DFT results

According to DFT (LDA), SmBi2O4Cl (space group P4/mmm) has a net spin moment of 0.62 μ_B/atom.
At the DFT-HSE06 level, orthorhombic CaMn2NAs (space group Cmcm) (remark: not the ground state) shows a net spin moment of 1.29 μ_B/atom.
At the DFT (LDA) level, cubic Cu3Ni (space group Pm-3m) (keeping the Cu3Al lattice) shows a net spin moment of 0.00 μ_B/atom.
According to DFT-HSE06, tetragonal CrPb2 (space group I4/mmm) (remark: not the ground state; doubtful: it relaxed to a cell whose proportions differ from the given one's by over 8%) has a net spin moment of 1.51 μ_B/atom.
According to optPBE-vdW, CrMn2Ni (space group P4/mmm) (-0.75% uniaxial strain along [100]) (remark: doubtful) has a net spin moment of 1.08 μ_B/atom.
At the r2SCAN+rVV10 level, Y2Mn2FeCoGe4 (space group C222) shows a net spin moment of 1.09 μ_B/atom.
At the HSE12s level, rhombohedral Y2CrN (space group R-3m) shows a net spin moment of 0.82 μ_B/atom.
At the HISS level, spinel nickel germanate shows a net spin moment of 0.57 μ_B/atom.
According to HISS, tetragonal ZrVRu2 (space group P4/mmm) has a net spin moment of 0.30 μ_B/atom.
According to DFT-r2SCAN, triclinic AgMnInTe3 (space group P1) (+3% (100) biaxial strain) has a net spin moment of 0.00 μ_B/atom.
At the DFT-HSE06 level, tetragonal SrHfCoAs2 (space group I-4m2) shows a net spin moment of 0.29 μ_B/atom.
At the optB86b-vdW level, L12 CrPd3 (space group Pm-3m) shows a net spin moment of 0.00 μ_B/atom.
At the r2SCAN+rVV10 level, Rb2MnPbS4 (space group I-42m) (remark: not the ground state) shows a net spin moment of 0.00 μ_B/atom.
According to DFT-r2SCAN, tetragonal LaCo5Al2 (space group I4/mmm) has a net spin moment of 0.57 μ_B/atom.
According to rVV10, trigonal TaRe3S4Se4 (space group P3m1) has a net spin moment of 0.03 μ_B/atom.
At the DFT-HSE06 level, tetragonal NaPVO4 (space group I-4) shows a net spin moment of 0.43 μ_B/atom.